Simulation summary

Formula & Symmetry & Functional & Result \\
\hline
NaZnCO$_{3}$F & P$\bar{6}$m2, No. 187 & r²SCAN & ΔE$_{f}$ -1.9 eV atom⁻¹ \\
Al$_{2}$AsSb & Pmn2$_{1}$, No. 31 & PET-OMat-S (machine-learned potential) & bulk modulus K 57 GPa \\